At the HSE06 level, a neutral gold antisite on the bismuth site (AuBi) in intermetallic Au2Ag2SnBi (I4mm, tetragonal) (pure-element reservoirs, 30-atom supercell) (remark: doubtful: it includes the strain energy of another functional's geometry) shows a formation energy of 0.27 eV.